TM predicts that Mg2TiSiN4 (Pm) has a ΔE relative to the Pmn21 configuration of 26.76 meV/atom. PBEsol predicts that Cu₂S₄SnZn (No. 6) has a ΔE relative to the Pmn21 configuration of 37.20 meV/atom. r2SCAN predicts that Pb₃S₄Sn (No. 123) (Pm-3m-type ordering) (remark: doubtful: the cells may differ in a second way, such as a distortion that only some of them made, so their differences needn't come from the stated change) has a ΔE relative to the Pmn21 configuration of 10.84 meV/atom. LDA predicts that BPdPt (No. 8) (remark: doubtful: it includes the strain energy of another functional's geometry) has a ΔE relative to the Pmn21 configuration of 0.393 meV/atom. HSE06+D3 predicts that SSeSn (No. 36) has a ΔE relative to the Pmn21 configuration of 10.22 meV/atom. HSE06 gives SSe₃Zn₄ (No. 26) a ΔE relative to the Pmn21 configuration of 0.731 meV/atom. PBEsol gives Cd₄S₃Se (No. 7) a ΔE relative to the Pmn21 configuration of 1.152 meV/atom. PET-MAD-S 1.6 (machine-learned potential) gives MgHF (Cmmm) a ΔE relative to the Pmn21 configuration of -1.089 meV/atom. AM05 predicts that AgInS₂ (No. 38) (remark: doubtful: it includes the strain energy of another functional's geometry) has a ΔE relative to the Pmn21 configuration of 15.99 meV/atom. PET-OMat-S (machine-learned potential) gives AuCoInSb (No. 10) (Pm site ordering, fraction of unlike pairs = 67%) a ΔE relative to the Pmn21 configuration of 8.723 meV/atom. SCAN+rVV10 gives Li₃O₄Ta (No. 51) a ΔE relative to the Pmn21 configuration of 141.6 meV/atom. AM05 predicts that H₂Li₂OS (No. 1) (P1 site ordering, fraction of unlike pairs = 58%) (remark: doubtful: it includes the strain energy of another functional's geometry) has a ΔE relative to the Pmn21 configuration of 20.63 meV/atom.